{"compound": "Zn2GeS4", "space_group": "I-42m", "method": "r2SCAN, without spin-orbit coupling, over all directions", "average electron effective mass [m_0]": 0.32}